Crystal & Space group & Method & Result & expt. \\
\hline
cubic diamond (C) & - & HSE06@PBE & computed E_g 5.27 eV & band gap 5.45 eV (diamond, undoped) \\
rock-salt SnSe & #225 & PBEsol & D_calc 6.231 g/cc; mean distance to the closest neighbouring atom 2.975 Å; unit-cell edge length a 5.951 Å; mean bond length between the Sn site and its 6 nearest neighbours 2.975 Å & a = 6.02 Å (halite, 298 K); SnSe (Pnma): density 6.179 g/cm³ (273 K) \\